| Formula | Case | Method | Remark | Result |
|---|---|---|---|---|
| β-Si3N4(0001) with 6.0 OH and 6.0 NH per nm², carrying the product of O-H* + Ru(acac)2(CO)2 → O-Ru(acac)(CO)2* + Hacac | reaction Ru(acac)(CO)2* + H2 → RuH(CO)2* + Hacac, 1.50 nm² cell | optB88-vdW//r²SCAN+rVV10 | not checked against measurements; the precursor's own reaction is doubtful; the slab has a lower form | ETS − EIS, with the adsorbed state as initial state (IS) 0.80 eV; ΔETS (vs. separated reactants) 0.47 eV; energy of the adsorbed products relative to the separated reactants -0.50 eV; reaction energy including product desorption, relative to the separated reactants 0.95 eV; byproduct desorption energy, E_des 1.45 eV |
| a-SiO2 (4.1 OH/nm²) | reaction O-H* + Co(iPr-amd)2 → O-Co(iPr-amd)* + HiPr-amd (Co(iPr-amd)2 = bis(N,N'-diisopropylacetamidinato)cobalt), lateral cell area: 1.45 nm² | rev-vdW-DF2//r²SCAN+rVV10 | r2SCAN+rVV10 missed its lab check on barriers; from a constrained structure, not a true saddle; one patch of a glass that a learned potential made; the slab has a lower form | ETS − EIS, with the adsorbed state as initial state (IS) 0.60 eV; ΔETS (vs. separated reactants) -0.75 eV |
| pristine Cu(111) | reaction C5H7N2* + H2 → IMe + H* at a full inhibitor layer of 1,3-dimethylimidazol-2-ylidene (bound by IMe → C5H7N2* + ½ H2; 3.4 per nm²), lateral cell area: 1.48 nm² | optB88-vdW//r²SCAN+rVV10 | r2SCAN+rVV10 missed its lab check on layers' densities and losses; a higher saddle may lie on the way | ETS − EIS, with the adsorbed state as initial state (IS) 1.09 eV; ΔETS (vs. separated reactants) 1.00 eV; maximum activation energy from any minimum along the reaction path 0.84 eV |
| bare TiN(100) surface | reaction [C2H3O2]* + Ru(EtCp)(NC4H4) → EtCp* + [C2H3O2]Ru(NC4H4)* (Ru(EtCp)(NC4H4) = (ethylcyclopentadienyl)(pyrrolyl)ruthenium) at a full inhibitor layer of acetic acid (bound by AcOH → C2H3O2* + ½ H2; 5.6 per nm²), lateral cell area: 1.78 nm² | optB88-vdW//r²SCAN+rVV10 | not checked against measurements; from a constrained structure, not a true saddle; its electronic state is in doubt | ETS − EIS, with the adsorbed state as initial state (IS) 5.22 eV |
| (110)-oriented silicon terminated with one hydrogen per topmost surface atom | reaction Ge2H6 → GeH2(GeH3)* + H* (opening one of the surface's Si-Si bonds), lateral cell area: 1.25 nm² | r²SCAN+rVV10 | this method missed its lab check on barriers; a higher saddle may lie on the way; other bonds change too | ETS − EIS, with the adsorbed state as initial state (IS) 2.37 eV; ΔETS (vs. separated reactants) 2.13 eV |
| a-Ta2O5 (4.7 OH/nm²) bearing O-Mo(PhEt)(PhEt·H)* formed by O-H* + Mo(PhEt)2 → O-Mo(PhEt)(PhEt·H)* | reaction Mo(PhEt)(PhEt·H)* + H2 → MoH(PhEt)(PhEt·H)* + H* (with that H on an atom that held the fragment), lateral cell area: 1.27 nm² | rev-vdW-DF2//r²SCAN+rVV10 | not checked against measurements; a higher saddle may lie on the way; a lower path may exist; includes a rearrangement of the surface; one patch of a glass that a learned potential made; the adsorbed and transition states count from slightly different forms of the surface; the precursor's own reaction is doubtful; the reference surface isn't in its lowest form; the slab has a lower form; the surface rearranged as it relaxed | ETS − EIS, with the adsorbed state as initial state (IS) 1.51 eV |
| a-TiO2 (4.1 OH/nm²) | reaction Ru(acac)2(CO)2 → Ru(acac)(CO)2* + acac* (Ru(acac)2(CO)2 = bis(acetylacetonato)dicarbonylruthenium), lateral cell area: 1.46 nm² | r²SCAN+rVV10 | this method missed its lab check on barriers; a lower, reacted state exists; one patch of a glass that a learned potential made; the saddle may be that of another motion | ETS − EIS, with the adsorbed state as initial state (IS) 0.62 eV |
| Si0.5Ge0.5(100)-2×1 surface with one hydrogen atom bonded to each end of every dimer | reaction Si-H* + RuCp2 → Si-Ru(C5H5)* + CpH (with further changes of bonds; RuCp2 = bis(cyclopentadienyl)ruthenium), lateral cell area: 1.22 nm² | HSE06-D3(BJ)//r²SCAN+rVV10 | r2SCAN+rVV10 missed its lab check on barriers; one random arrangement of the alloy | ETS − EIS, with the adsorbed state as initial state (IS) 1.79 eV; ΔETS (vs. separated reactants) 1.09 eV |